First-principles data

Task: estimate the r²SCAN result for a slab model of the (11-20) surface of Ga2AuBa (about 9 Å thick (on the ordered crystal's own axes)).
Answer: near-Fermi-level density of states (DOS, window half-width ≈ 0.2 eV) 0.485 states/eV per atom

Q: What does DFT-LDA give for the (110) surface of Ba2SrMg (P4mm) (15.0 Å film)?
A: The near-Fermi-level density of states (DOS, window half-width ≈ 0.2 eV) is 1.001 states/eV per atom.